HISS run on MgHf₂Ni₂, (100)-oriented slab, ≈7-Å-thick layer with the outermost Hf substituted by Ti, indices in the ordered crystal's lattice basis finished: density of states within about 0.2 eV of the Fermi energy = 0.387 states/eV per atom, degree of spin polarisation around EF = 34.16 %, largest single-site spin moment (m_max) = 1.029 μB
DFT-PBEsol run on SrZn, (001) film, about 12 Å thick finished: density of states within about 0.2 eV of the Fermi energy = 0.914 states/eV per atom